With r²SCAN+rVV10, we obtain for TaVPd (space group P4mm, #99) (under 4.5 GPa pressure) an electronic DOS in a window of about ±0.2 eV centered on the Fermi energy of 0.851 states/eV per atom.

Calculations on Cu2VAlO4 (space group P-3m1, #164) with PBEsol yield an electronic DOS in a window of about ±0.2 eV centered on the Fermi energy of 0.300 states/eV per atom, a spin polarisation near the Fermi level of 4.83 % and a highest spin magnetic moment among all atomic sites of 0.219 μ_B.

With PBEsol, we obtain for Pd3Al (space group Pm-3m, #221) an electronic DOS in a window of about ±0.2 eV centered on the Fermi energy of 0.804 states/eV per atom, a ⟨v_F⟩ of 3.524 10⁵ m/s, a G_VRH of 63.63 GPa, a Hill Young's modulus E_H of 171.9 GPa, an elastic stiffness constant C11 of 237.1 GPa and an elastic stiffness constant C12 of 168.8 GPa.

With TM, we obtain for SrCuAsF (space group P4/nmm, #129) an electronic DOS in a window of about ±0.2 eV centered on the Fermi energy of 0.375 states/eV per atom.

With PBEsol+SOC, we obtain for Pt7In (space group Fm-3m, #225) (remark: doubtful) an electronic DOS in a window of about ±0.2 eV centered on the Fermi energy of 1.035 states/eV per atom.

Calculations on RhSn2 (space group Fm-3m, #225) with PBEsol yield an electronic DOS in a window of about ±0.2 eV centered on the Fermi energy of 0.400 states/eV per atom, a ⟨v_F⟩ of 8.087 10⁵ m/s, a G_VRH of 34.00 GPa, a Hill Young's modulus E_H of 92.82 GPa, an elastic stiffness constant C11 of 164.3 GPa and an elastic stiffness constant C12 of 89.97 GPa.

With PBEsol, we obtain for Nd2MnReSn2 (space group P-4m2, #115) (under 1.5 GPa pressure) an electronic DOS in a window of about ±0.2 eV centered on the Fermi energy of 2.418 states/eV per atom, a spin polarisation near the Fermi level of 66.75 % and a highest spin magnetic moment among all atomic sites of 3.029 μ_B.

With LDA, we obtain for Ni5In2Pb (space group I4/mmm, #139) an electronic DOS in a window of about ±0.2 eV centered on the Fermi energy of 0.633 states/eV per atom.

Calculations on AuAg6 (space group R-3m, #166) (under 10 GPa pressure) with WC yield an electronic DOS in a window of about ±0.2 eV centered on the Fermi energy of 0.268 states/eV per atom.

Calculations on LaAu4Cd3 (space group P4/mmm, #123) (in the unit cell of LaAu4Al3) with r2SCAN yield an electronic DOS in a window of about ±0.2 eV centered on the Fermi energy of 0.448 states/eV per atom.

Calculations on Ta3RhFe2Al3 (space group P-62m, #189) with PBEsol (remark: doubtful: the average over energy may be far from the value at the Fermi level itself, and can even change the other way) yield an electronic DOS in a window of about ±0.2 eV centered on the Fermi energy of 0.660 states/eV per atom.

With PBEsol, we obtain for RhPdNi2Ge2 (space group P4mm) (+0.75% uniaxial strain along [100]) an electronic DOS in a window of about ±0.2 eV centered on the Fermi energy of 0.395 states/eV per atom, a strain energy of 0.204 meV atom⁻¹ and a σ (uniaxial, tension positive) of 0.719 GPa.

With LDA, we obtain for Cd2NF (space group I4_1/amd, #141) an electronic DOS in a window of about ±0.2 eV centered on the Fermi energy of 0.108 states/eV per atom.

Calculations on Ru4Rh (space group I4/m, #87) with LDA yield an electronic DOS in a window of about ±0.2 eV centered on the Fermi energy of 0.999 states/eV per atom.

Calculations on ZrSeTe (space group Immm, #71) (under 4.5 GPa pressure) with HSE06+D3(BJ) yield an electronic DOS in a window of about ±0.2 eV centered on the Fermi energy of 0.474 states/eV per atom.

Calculations on Fe2Co3Pt2Ni (space group I-4m2, #119) with HSE12 yield an electronic DOS in a window of about ±0.2 eV centered on the Fermi energy of 0.328 states/eV per atom, a spin polarisation near the Fermi level of -47.06 % and a highest spin magnetic moment among all atomic sites of 3.424 μ_B.

Calculations on Ca2Pd3Ga (space group R-3m) with HSE06 yield an electronic DOS in a window of about ±0.2 eV centered on the Fermi energy of 0.348 states/eV per atom, a G_VRH of 35.33 GPa, a Hill Young's modulus E_H of 93.37 GPa, an elastic stiffness constant C11 of 145.8 GPa, an elastic stiffness constant C12 of 49.93 GPa and an elastic stiffness constant C13 of 56.54 GPa.

Calculations on Ca2Al3Ga5 (space group Amm2) (+3% biaxial strain in the (010) plane) with HSE06 yield an electronic DOS in a window of about ±0.2 eV centered on the Fermi energy of 0.191 states/eV per atom.

Calculations on HfFeBC (space group P4/nmm, #129) ((001)-plane biaxial strain: +4.5%) with PBEsol (remark: not the ground state) yield an electronic DOS in a window of about ±0.2 eV centered on the Fermi energy of 0.426 states/eV per atom, a spin polarisation near the Fermi level of -60.97 %, a highest spin magnetic moment among all atomic sites of 1.343 μ_B, an E_MCA (positive: easy axis, negative: easy plane) of 0.063 meV atom⁻¹, a uniaxial magnetocrystalline anisotropy constant K_u (positive for easy axis) of 0.918 MJ/m³ and an element-resolved orbital moment for the most magnetic element of 0.049 μ_B.

With optB88-vdW, we obtain for SrPdCuZn (space group R3m, #160) an electronic DOS in a window of about ±0.2 eV centered on the Fermi energy of 0.400 states/eV per atom and a ⟨v_F⟩ of 6.599 10⁵ m/s.

With PBEsol, we obtain for Ni3Cu2Zn3 (space group Immm, #71) ((001)-plane biaxial strain: +1.5%) an electronic DOS in a window of about ±0.2 eV centered on the Fermi energy of 0.398 states/eV per atom, a strain energy of 5.154 meV atom⁻¹ and an average in-plane stress (tensile positive) of 4.711 GPa.

With HSE06, we obtain for HfTa3Zr4 (space group Cmmm, #65) an electronic DOS in a window of about ±0.2 eV centered on the Fermi energy of 1.085 states/eV per atom.

Calculations on Cu2HgSiSeTe3 (space group Cm, #8) with PBEsol yield an electronic DOS in a window of about ±0.2 eV centered on the Fermi energy of 0.031 states/eV per atom.

Calculations on FePd2Ni6 (space group C2/m, #12) with WC yield an electronic DOS in a window of about ±0.2 eV centered on the Fermi energy of 1.123 states/eV per atom, a spin polarisation near the Fermi level of -71.74 % and a highest spin magnetic moment among all atomic sites of 3.002 μ_B.